compound, symmetry, system, theory, remark, smallest-magnitude principal component of A(²⁷Al) [MHz], intermediate-magnitude principal value of the ²⁷Al hyperfine tensor [MHz], largest-magnitude principal component of A(²⁷Al) [MHz]
wurtzite aluminum nitride, P6₃mc, "Be substituting for Al adjacent to Zn substituting for Al, charge +1, spin 3/2, about Cs symmetry, nucleus: Al with 4 N at 1.87 to 1.92 Å, 3.79 Å from the atom with the most spin, mean of 2 alike", DFT-HSE06, "a lower, rearranged state exists; a state with opposed spins is lower; the ground state is unsure; the isotropic part lacks core polarization", -7.78, -8.76, -8.87
α-Al2O3, R-3c, "Zn on Al's site next to Zn on Al's site, charge +1, spin 3/2, about C1 symmetry, nucleus: Al with 6 O at 1.83 to 1.98 Å, 1.95 Å from the atom with the most spin", DFT-HSE06, the ground state is unsure; the isotropic part lacks core polarization, -8.43, -8.63, -9.00
m-hafnium oxide, -, "Al substituting for Hf adjacent to Nb substituting for Hf, charge +1, spin 1/2, about C1 symmetry, nucleus: Al with 6 O at 1.84 to 2.09 Å, part of the defect, 2.07 Å from the atom with the most spin", DFT-HSE06, "a lower, rearranged state exists; the isotropic part lacks core polarization", -14.7, -17.3, -17.4
beta-gallium oxide, C2/m, "Al substituting for Ga adjacent to Mg substituting for Ga, charge +1, spin 1, on the Ga site with 6 O at a mean 2.00 Å and the Ga site with 6 O at a mean 2.00 Å, about C1 symmetry, nucleus: Al with 6 O at 1.88 to 2.00 Å, part of the defect, 4.9 Å from the atom with the most spin", DFT-HSE06, the isotropic part lacks core polarization, -6.80, -8.49, -8.57